Calculated properties

- gas-phase reaction SiCl3OC(CH3)(CHC(CH3)(O)) → CH3CCC(CH3)O + SiCl3OH: CCSD(T)//PBE0-D3(BJ) (remark: the same calculation in ωB97M-V missed its lab check on main-group barriers) single-step activation enthalpy at 298 K 308.1 kJ/mol
- the gas-phase reaction B(OiPr)3 → BH(OiPr)2 + Me2CO: PBE0-D3(BJ) (remark: not checked against measurements) single-step enthalpy barrier at 298 K 267.1 kJ/mol, molar entropy of activation for one step at 298 K and 1 bar 11 J/(mol K)
- gas-phase reaction Ni(dmap)2 + H2 → NiH(dmap) + Hdmap, dmap: 1-dimethylamino-2-propoxo: PBE0-D3(BJ) (remark: not checked against measurements; the saddle lies below the separated products; a ground state's spin is unsure; the products need a change of spin; oxidative addition wasn't searched) enthalpy of activation, ΔH‡, at T = 298 K for a single step, with separated reactants as the zero of enthalpy 107.4 kJ/mol, activation entropy at 298 K and 1 bar for a single step, relative to separated reactants -110 J/(mol K)
- BCl3 + SiH4 → BHCl2 + SiH3Cl (gas-phase ligand exchange): r2SCAN-D4//ωB97X-D3(BJ) (remark: not checked against measurements) activation enthalpy at 298 K relative to the separated reactants on the singlet surface 92.5 kJ/mol
- gas-phase HCl activation by Co(CO)3 through oxidative addition to yield CoHCl(CO)3: PBE0-D3(BJ)//ωB97X-D3(BJ) (remark: the same calculation in ωB97M-V missed its lab check on activation energies) 298 K activation enthalpy for the doublet channel measured from the separated-reactant asymptote -9.9 kJ/mol
- gas-phase N2H4 activation by RhCl(CO) through oxidative addition to yield Rh(NH2)2Cl(CO): PBE0-D3(BJ)//ωB97X-D3(BJ) (remark: the same calculation in ωB97M-V missed its lab check on activation energies; spin-contaminated; a far lower saddle may exist) activation enthalpy at 298 K relative to the separated reactants on the singlet surface 66.0 kJ/mol
- gas-phase reaction CH3NHCH2CH2N(CH3)CH3 → CH3N(CH3)CH2CH2NCH2 + H2: RPBE//PBE0-D3(BJ) (remark: the same calculation in ωB97M-V missed its lab check on main-group barriers) single-step activation enthalpy at 298 K 262.6 kJ/mol
- gas-phase reaction Ru(acac)3 + NH3 → Ru(NH2)(acac)2 + Hacac, acac: acetylacetonato: PBE0-D3(BJ) (remark: not checked against measurements; the saddle lies below the separated products; a lower saddle may have been missed; the barrier from the reactants' complex may be much higher) enthalpy of activation, ΔH‡, at T = 298 K for a single step, with separated reactants as the zero of enthalpy 102.5 kJ/mol, activation entropy at 298 K and 1 bar for a single step, relative to separated reactants -145 J/(mol K)
- gas-phase abstraction SiH(N(CH3)2)3 + OH → Si(N(CH3)2)3 + H2O: PW6B95-D3(BJ)//ωB97X-D3(BJ) (remark: the same calculation in ωB97M-V missed its lab check on activation energies) 298 K activation enthalpy for the doublet channel measured from the separated-reactant asymptote -23.7 kJ/mol
- the gas-phase reaction BMe2(NEtMe) → BHMe2 + MeN=CHMe: ωB97M-V//PBE0-D3(BJ) (remark: not checked against measurements) single-step enthalpy barrier at 298 K 228.9 kJ/mol, single-step Gibbs free energy barrier at 298 K and 1 bar 233 kJ/mol, single-step Gibbs free energy barrier at 500 K and 1 bar 234 kJ/mol, single-step Gibbs free energy barrier at 700 K and 1 bar 235 kJ/mol
- gas-phase protolysis Pt(MeCp)(CH3)3 + HI → Pt(CH3)3I + MeCpH, MeCpH: 1-methylcyclopentadiene: r2SCAN-D4//ωB97X-D3(BJ) (remark: the same calculation in ωB97M-V missed its lab check on activation energies) activation enthalpy at 298 K relative to the separated reactants on the singlet surface 32.7 kJ/mol
- gas-phase reaction MoEt6 + H2O → MoEt5(OH) + C2H6: r2SCAN-D4//PBE0-D3(BJ) (remark: not checked against measurements; the barrier from the reactants' complex may be much higher) enthalpy of activation, ΔH‡, at T = 298 K for a single step, with separated reactants as the zero of enthalpy 54.3 kJ/mol
- gas-phase reaction Si(OiPr)4 → Si(OH)(OiPr)3 + propene: PBE0-D3(BJ) (remark: not checked against measurements) single-step enthalpy barrier at 298 K 244.3 kJ/mol, molar entropy of activation for one step at 298 K and 1 bar 21 J/(mol K)
- gas-phase reaction Si(CH3)3(OCH3) + cyclo[NHSiH2NHSiH2] → Si(CH3)3(cyclo[NSiH2NHSiH2]) + CH3OH, second reactant: a molecular model of a silazane ring of two Si; surface modeled: silicon nitride: PW6B95-D3(BJ)//ωB97X-D3(BJ) (remark: not checked against measurements; a structure keeps a stray imaginary mode) activation enthalpy at 298 K relative to the separated reactants on the singlet surface 144.2 kJ/mol
- gas-phase reaction Ru(C2H5)Cp(CO) + Si(OH)(CH3)(OSiH3)2 → RuH(OSi(CH3)(OSiH3)2)(C2H5)Cp(CO), second reactant: a molecular model of a silanol beside a methyl; surface modeled: a low-k organosilicate: r2SCAN-D4//ωB97X-D3(BJ) (remark: not checked against measurements) activation enthalpy at 298 K relative to the separated reactants on the singlet surface 51.0 kJ/mol
- RhCl(CO)2 + SiH2I2 → RhI(CO)2 + SiH2ClI (gas-phase ligand exchange): CCSD(T)//ωB97X-D3(BJ) (remark: not checked against measurements; the saddle lies below the separated products; its basis overbinds saddles with such heavy atoms, so the barrier is probably too low) activation enthalpy at 298 K relative to the separated reactants on the singlet surface -69.7 kJ/mol